Simulation summary

* Pt6CuGa (P4/mmm, tetragonal): r2SCAN meta-GGA interband ε2 (0.5 eV) 77, interband ε2 (0.75 eV) 49, interband ε2 (1 eV) 46, interband ε2 (1.25 eV) 32, interband ε2 (1.5 eV) 27, interband ε2 (2 eV) 26